1. Zr2Rh4In3 [C2/m]: r²SCAN number of electrons in occupied 4d states per Zr atom 2.9, zirconium 4d band centre (filled states only, Fermi level at zero) -2.94 eV, number of electrons in occupied 4d states per Rh atom 8.4, rhodium 4d band centre (filled states only, Fermi level at zero) -2.70 eV, number of electrons in occupied 5s states per In atom 1.1, indium 5s band centre (filled states only, Fermi level at zero) -6.69 eV
2. C15H11IO4 [P-1]: r2SCAN+rVV10 number of electrons in occupied 5p states per I atom 4.9, I 5p-band center vs. VBM (occupied states) -1.54 eV